DFT results

DD-RSH-CAM predicts that the K_{Ge} defect in cristobalite-like germanium diselenide (I-42d) (remark: this charge state isn't settled) has a dNN(K–Se) at q = +3 of 3.13 Å, a Δr(K) from the lattice site, q = +3 of 2.29 Å, a dNN(K–Se) at q = +2 of 3.09 Å, a Δr(K) from the lattice site, q = +2 of 2.29 Å, a dNN(K–Se) at q = +1 of 3.09 Å and a Δr(K) from the lattice site, q = +1 of 2.57 Å.